Computed values

At the HSE06 level, BiSbTe3 (space group C2/m) (C2/m order with 67% unlike pairs) (remark: doubtful: it includes the strain energy of another functional's geometry) shows a relative energy vs. the C2/m ordering with 56% heteroatomic pairs of 1.936 meV atom⁻¹.